Q: What does RPBE give for PH3 adsorbed on bare Re(0001) (coverage 0.95 per nm², intact) (remark: at best metastable, as a reacted form is lower in r2SCAN+rVV10)?
A: The shortest bond from adsorbate P to surface Re is 2.42 Å.